A Zn atom (bonded to 4 O at 1.94 to 2.00 Å) in amorphous In-Zn oxide (In:Zn = 1:2) (defect-free, quenched sample 7) was studied in HSE06 on r2SCAN geometries (remark: such values missed their lab check; a learned potential made the glass; the sign means little, as η is near 1), where its electric quadrupole interaction constant C_Q(⁶⁷Zn) equals -17.5 MHz.

Within B3LYP-D4/C-PCM, the aqueous cleavage of the Ti-O bond of TiF3-OSi(OH)3 (a cluster model of a silicate of Ti) by H3PO4 (3 further explicit waters, etchant at 1 mol/L, a path on which the metal first binds the new group) (remark: this method missed its lab check; the metal has fewer neighbors than in many solids, so may react far more easily than its film; the metal may hold too few waters; ωB97M-V's barriers on metals are below measured ones; forms with a further bridge, which can be much lower, were left out) is found to have a Gibbs free energy increase at 25 °C between the two points that define the ωB97M-V barrier of 40.5 kJ mol⁻¹.

fluorine incorporated in place of oxygen in an amorphous InGaZnO<sub>4</sub> network quenched at 3 kelvin per picosecond was studied in DD-PBE0 (remark: a learned potential made the glass; not checked against measurements; a lower hop is often missed; one hop doesn't show how mobile it is), where its spread (standard deviation) across sites of the lowest one-hop diffusion barrier of F, charge +1 equals 0.71 eV.

A Ti–Cl defect pair (Ti<sub>Si</sub>–Cl<sub>C</sub>) in 4H-SiC (4H polytype, charge +2, spin 1/2, on the quasi-cubic site of C and the quasi-cubic site of Si, about Cs symmetry, nucleus: Cl with 3 Si at 2.28 to 2.31 Å and 1 Ti at 2.42 Å, part of the defect, 2.42 Å from the atom with the most spin) was studied in r2SCAN on HSE06 geometries (remark: rough, as it's sensitive to the k-mesh; the isotropic part lacks core polarization; in a test radical the isotropic part was over 25% off the all-electron value), where its ³⁵Cl isotropic hyperfine coupling constant equals -5.55 MHz and its b(³⁵Cl) (with A∥ = a + 2b) equals -0.20 MHz.

Within a mean-field microkinetic model on r2SCAN+rVV10//rev-vdW-DF2 (worse than guessing on published processes), the thermal ALD recipe for RhAl with Rh(CH<sub>2</sub>CHCH<sub>2</sub>)(CO)<sub>2</sub> dosed before Al(CH<sub>3</sub>CH(CH<sub>2</sub>)CH<sub>3</sub>)3 on (110)-oriented, Al/Rh-terminated RhAl (doses: 10 Pa for 2 s then 100 Pa for 10 s, with 5 s purges) (remark: this model missed its lab check; the window may not be saturated; the model has no sink for the precursor's carbon, so any that stays limits growth) is found to have a T<sub>low</sub> of the atomic layer deposition window, scanned from 50 to 400 °C of 150 °C.

An O atom (bonded to 2 Ga and 2 Zn; to 2 Ga and 1 Zn without the defect; 2.99 Å from the defect) at an O vacancy holding one H (charge +1; as H on metal; the missing O was bonded to 2 Ga and 1 Zn; nearest metals Ga at 1.8 Å, Ga at 2.7 Å, Zn at 3.0 Å, Zn at 3.5 Å and Ga at 3.6 Å) in non-crystalline Ga-Zn oxide of metal composition Ga:Zn = 1:1 was studied in HSE06 on r2SCAN geometries (remark: such values missed their lab check; a learned potential made the glass), where its nuclear quadrupole coupling constant C_Q of ¹⁷O equals 2.63 MHz.

SiHCl<sub>3</sub>* → SiHCl<sub>2</sub>* + Cl* on Si-terminated PtSi(011) (b < a < c) with 5.1 F nm⁻² preadsorbed (supercell area of 1.58 nm²) was studied in harmonic transition-state theory on RPBE//rev-vdW-DF2 (remark: the surface itself rearranges; the layer rearranges into a higher form than its reference, and a lower one may exist), where its 300 °C reverse rate constant per site at unit coverages, log10(k/s⁻¹) equals -2.4.

An O atom (neighbours In at 2.05 Å (which has 5 O), In at 2.07 Å (5 O), In at 2.09 Å (6 O)) in amorphous In2O3 (defect-free, quenched sample 6, 1 eV broadening, energy scale calibrated to ZnO's measured peak) was studied in r2SCAN with a full core hole (remark: such values missed their lab check; a learned potential made the glass), where its O K-edge absorption onset at a cross section of 0.25 Mb equals 531.43 eV, its centroid energy of the O K-edge absorption spectrum between 528 and 548 eV equals 538.54 eV, its O K-edge XAS peak position (1st of 3 peaks) equals 533.4 eV, its position of the 2nd of 3 oxygen K-edge absorption peaks equals 539.8 eV and its O K-edge absorption peak energy (3rd of 3 peaks) equals 546.1 eV.

Within r2SCAN+rVV10, the etch step (*Ge)(*GeH)GeF2 + F2(g) → (*GeH)GeF3 + *GeF (F2 breaking the Ge-Ge back bond; once the site has reacted with 1 HF) on H-terminated Ge(110) (one H per surface Ge atom) (cell area 1.36 nm²) (remark: not checked against measurements) is found to have a product energy relative to the separated reactants of -6.58 eV.

A kink in the A step (close-packed, with a square microfacet) on the (111) surface of Rh in Fm-3m (unreconstructed, from the vicinal (15 13 23) surface with kinks 12.0 Å apart and terraces 8.7 Å wide, mean over the Rh atoms with 10 neighbours within 3.20 Å) was studied in DFT-PBEsol, where its z − z<sub>bulk</sub> (z along the outward normal of the vicinal surface) equals 0.04 Å, its mean bond-length relaxation (d − d<sub>bulk</sub>)/d<sub>bulk</sub> equals 0.0 % and its mean energy of the filled d states (E<sub>F</sub> set to zero) equals -2.67 eV.

Within DFT-r2SCAN, Os diffusing by the vacancy mechanism in Nb<sub>2</sub>N in P-31m, #162 (occupying the Nb lattice site, associated with a missing Nb atom) (remark: this method missed its lab check) is found to have a diffusion activation energy at constant vacancy concentration of 2.53 eV.

Within DFT-r2SCAN, GeTe in R3m (polar rhombohedral structure, in compression along [10-10], other stresses relaxed) (remark: past the first instability in r2SCAN) is found to have a volumetric strain (expansion positive) under 24% compressive strain of 0.8 %.

trisilylamine adsorbed on amorphous HfO2 with 6.7 F per nm² (non-dissociative adsorption, θ = 0.84 nm⁻²) was studied in RPBE-D3//r2SCAN+rVV10 (remark: not checked against measurements; one small patch, and a learned potential made the glass; the surface is metastable, as it has a lower form), where its electronic adsorption energy ΔE<sub>ads</sub>, exothermic negative equals -0.88 eV.

adsorbed SiH<sub>3</sub>CH<sub>3</sub> on tetragonal WSi<sub>2</sub>(112) (Si termination, 6.4 Br/nm² preadsorbed) (supercell area of 1.24 nm²) was studied in rev-vdW-DF2 (remark: this method missed its lab check on clean surfaces; the surface itself rearranges; the layer has a lower arrangement that the search missed), where its adsorbate binding energy (negative = attractive) equals -0.27 eV and its adsorption energy relative to that on the clean surface (positive = destabilized) equals 0.04 eV.

Within HSE06 on r2SCAN geometries, a Ga atom (bonded to 4 O at 1.82 to 1.88 Å) in non-crystalline Ga-Zn oxide of metal composition Ga:Zn = 5:1 (defect-free quenched configuration #8) (remark: such values missed their lab check; a learned potential made the glass) is found to have a ⁷¹Ga quadrupole coupling constant (C_Q) of 13.2 MHz.

the bimolecular gas-phase exchange SnCl<sub>4</sub> + BBr<sub>3</sub> → SnBrCl<sub>3</sub> + BBr<sub>2</sub>Cl was studied in ωB97X-D3(BJ), where its entropy of the singlet-path transition state relative to the isolated reactants at 298 K and 1 bar equals -172.3 J/(mol K) and its zero-point contribution to the transition-state enthalpy relative to the separated reactants, singlet path equals 1.8 kJ mol⁻¹.

A Zr–La defect pair (Zr<sub>Al</sub>–La<sub>Al</sub>) in alpha-Al<sub>2</sub>O<sub>3</sub> in R-3c, #167 (charge 0, spin 1/2, about C3 symmetry, nucleus: O with 2 Al at 1.83 Å, 1 Zr at 2.13 Å and 1 La at 2.48 Å, 2.13 Å from the atom with the most spin, mean of 3 alike) was studied in DFT-HSE06, where its ¹⁷O isotropic hyperfine coupling constant equals -0.85 MHz, its uniaxial hyperfine constant b of the oxygen-17 nucleus (A∥ = a + 2b) equals -3.56 MHz, its nuclear quadrupole coupling constant of ¹⁷O equals -3.61 MHz, its η<sub>Q</sub> equals 0.37, its spin density integrated over the atom's Voronoi cell equals 0.044 electrons and its p-orbital spin population in the atom's PAW sphere equals 0.008 electrons.

the isolated neutral Ta–Hg diatomic system (lowest of the calculated electronic states) was studied in scalar-relativistic r2SCAN, where its HOMO eigenvalue at an interatomic distance of 2.8 Å equals -4.28 eV.

Within r2SCAN ΔSCF on r2SCAN+rVV10 geometries, an O atom (bonded to C and Al, and to Mg of the surface) of intact adsorbed AlMe2(OiPr) on clean (100) surface of MgO (areal coverage of 0.71 per square nanometer) (remark: not checked against measurements) is found to have a BE(O 1s) − BE(O 1s of O bonded to C and Al in AlMe2(OiPr) gas) of -1.15 eV, an initial-state part of the O 1s shift (relative to O bonded to C and Al in gaseous AlMe2(OiPr)) of -0.40 eV and a final-state (screening) part of the O 1s shift (relative to O bonded to C and Al in gaseous AlMe2(OiPr)) of -0.75 eV.

Within r2SCAN+rVV10, the etch step (*O)3SiF + CH3F(g) → (*O)2SiF2 + *OCH3 (CH3F breaking the Si-O back bond) on amorphous SiO2 with 4.1 F per nm² (at the Si that starts bonded to F at 1.56, O at 1.61, O at 1.62 and O at 1.64 Å, whose 1.61 Å bond breaks, 1.45 nm² cell) (remark: one patch of a glass that a learned potential made; one site of one small amorphous model; the surface is metastable, as it has a lower form) is found to have a change in zero-point energy upon adsorption, before reaction of 0.04 eV.

wurtzite-phase GaN in which arsenic occupies 4.17% of the anion positions (unstrained Ga<sub>48</sub>N<sub>46</sub>As<sub>2</sub> supercell) was studied in DFT-PBEsol (remark: the same calculation in r2SCAN+rVV10 missed its lab check), where its high-frequency relative permittivity ε<sub>∞</sub> perpendicular to c equals 6.23 and its ε<sub>∞</sub>,∥ equals 6.55.

the aqueous reaction SiF<sub>3</sub>-N(SiH<sub>3</sub>)<sub>2</sub> + HF<sub>2</sub>⁻ (Si–N scission, SiN_x cluster model) (extra explicit waters: 4, etchant: 1 M, mechanism: associative, path: alternative to the lowest found) was studied in r2SCAN-D4/SMD//B3LYP-D4 (remark: this method missed its lab check; ωB97M-V's Si-N barriers are far below those from measured etch rates), where its overall free-energy barrier ΔG‡ (25 °C, largest climb from the reactants or any earlier minimum) equals 35.5 kJ mol⁻¹.

the reaction HMe-amd* → Me-amd* + H* on Al-terminated Ni2Al3(10-11) (HMe-amd: N,N'-dimethylacetamidine, Me-amd: N,N'-dimethylacetamidinate) was studied in RPBE//rev-vdW-DF2, where its E<sub>TS</sub> − E<sub>IS</sub>, with the adsorbed reactant as initial state equals 0.87 eV and its apparent activation energy relative to the gas-phase reactant equals -0.40 eV.

C_O with added H near the a-Al<sub>2</sub>O<sub>3</sub>/a-In<sub>3</sub>GaZn<sub>2</sub>O<sub>8</sub> interface (0.3 Å from interface 1 on the amorphous Al<sub>2</sub>O<sub>3</sub> side) was studied in DFT-HSE06 (remark: one site in one model; includes a wider rearrangement of the stack; its depth differs with its charge; not checked against measurements), where its H binding energy at fixed charge state q = +3 (free-atom reference, positive = bound) equals 4.50 eV and its H binding energy at fixed charge state q = +1 (free-atom reference, positive = bound) equals 3.76 eV.

a shorted capacitor of polar (Pca21) HfO2 (001) between Ti-ended TiN(111) electrodes (8 cation planes thick, rock-salt TiN strained to fit the film, abrupt single-domain model, polarization counted from cubic fluorite, with 1/2 O added and 1/2 H added for each outermost cation at its top interface, polarized toward the top interface) was studied in r2SCAN+rVV10 (remark: not checked against measurements), where its Δ(E<sub>CBM</sub> − E<sub>F</sub>) at the top interface relative to the stoichiometric termination equals -0.13 eV.

A Zn atom (bonded to 4 O; 2.39 Å from the defect) at an O vacancy holding one H (charge +1; as H on metal; the missing O was bonded to 1 Ga and 3 Zn; nearest metals Ga at 1.7 Å, Zn at 2.0 Å, Zn at 2.3 Å, Zn at 2.4 Å and Zn at 3.4 Å) in non-crystalline Ga-Zn oxide of metal composition Ga:Zn = 1:5 was studied in HSE06 on r2SCAN geometries (remark: such values missed their lab check; a learned potential made the glass), where its electric quadrupole interaction constant C_Q(⁶⁷Zn) equals 31.1 MHz.

A Zr atom occupying a Si lattice site in TiSi<sub>2</sub> in Cmcm, #63 (lowest-energy inequivalent site) was studied in RPBE on r2SCAN geometries (remark: not checked against measurements), where its Zr impurity formation energy, referenced to bulk Zr and bulk Si equals 0.91 eV.

Within r2SCAN on r2SCAN+rVV10 geometries, an O atom (in ClHOSn; bonded to H and Sn, and to Zn of the surface; donating an H bond to O) of the adsorbed product of the step O-SnCl3* + H2O → O-SnCl2(OH)* + HCl (earlier: SnCl4 binds at O-H and loses Cl as HCl) on hydroxylated (0001) surface of wurtzite ZnO with 5.6 bridging OH groups per nm² (areal coverage of 0.92 per square nanometer) (remark: the slab has an unscreened polarization field; the product may have lower forms) is found to have a Bader charge on O in the ground state of -1.31 e, an O Bader charge (core-hole state, incl. hole charge) of -0.83 e and a gain in QTAIM electron population of the adsorbate due to the core hole (exaggerates the charge transfer) of 0.31.

the aqueous cleavage of the Si-H bond of Si(SiH3)3-H (a cluster model of silicon) by F⁻ (4 further explicit waters, etchant at 1 mol/L, associative path) was studied in ωB97M-V/SMD//B3LYP-D4 (remark: this method missed its lab check), where its free energy of the pre-reaction complex with respect to the isolated reactants at 25 °C equals 25.0 kJ mol⁻¹, its Gibbs free energy of the first transition state (Si-F bond formation) relative to the separated reactants at 25 °C equals 58.3 kJ mol⁻¹, its ΔG(separated reactants → intermediate adduct) at 25 °C equals 52.4 kJ mol⁻¹, its ΔG‡ of TS2 (Si–H scission with H transfer, 25 °C) measured from the separated reactants equals 121.4 kJ mol⁻¹ and its product-complex free energy at 25 °C, referenced to the free reactants equals 1.0 kJ mol⁻¹.

The reaction Ni(NH3)* + 2 F* → Ni vacancy + NiF2(NH3)(g) at a top Ni atom (originally bonded to 5 F) on NiF2(110) (1.20 nm² cell) was studied in r2SCAN+rVV10 (remark: not checked against measurements), where its energy to desorb the etch product equals 6.18 eV.

Within r2SCAN+rVV10, the TaN/o-Hf<sub>0.5</sub>Zr<sub>0.5</sub>O<sub>2</sub>/TaN stack in short circuit ((001)-oriented Pca2_1 film, Ta-terminated (111) electrodes) (8 cation planes thick, ordered alloy, rock-salt TaN strained to fit the film, abrupt single-domain model, polarization counted from cubic fluorite, with 1/2 F added for each outermost cation at its top interface, polarized toward the top interface, at the interface that the polarization points away from) (remark: not checked against measurements; an electrode reconstructed) is found to have a 2D density of O(film)···Ta(electrode) close contacts of 22.7 per nm², a length of the shortest contact between oxygen in the film and tantalum in the electrode of 2.12 Å, a mean contact distance between the film's oxygen and the electrode's tantalum atoms of 2.18 Å, a 2D density of Zr(film)···Ta(electrode) close contacts of 13.9 per nm², a length of the shortest contact between zirconium in the film and tantalum in the electrode of 2.92 Å and a mean contact distance between the film's zirconium and the electrode's tantalum atoms of 3.45 Å.

Within DFT-r2SCAN, an O atom (neighbours In at 2.03 Å (which has 5 O), In at 2.07 Å (6 O), In at 2.14 Å (6 O); 3.11 Å from the defect) at an O vacancy with one H 4.2 Å away (charge +1; as H on metal; the missing O was bonded to 3 In and 1 Zn; the metals nearest to the vacant site are In at 2.0 Å, In at 2.3 Å, In at 2.5 Å, Zn at 2.6 Å and Zn at 2.6 Å) in non-crystalline In-Zn oxide of metal composition In:Zn = 1:1 (remark: such values missed their lab check; a learned potential made the glass) is found to have a nuclear quadrupole coupling constant C_Q of ¹⁷O of 5.33 MHz and an asymmetry parameter η of the electric field gradient tensor of 0.55.